DFT results

α-quartz SiO2, vacancy–fluorine complex (V_O–F_O), charge 0, spin 1/2, about C1 symmetry, nucleus: O with 2 Si at 1.61 to 1.62 Å, 3.41 Å from the atom with the most spin / DFT-HSE06 / p-orbital spin population in the atom's PAW sphere: 0.010 electrons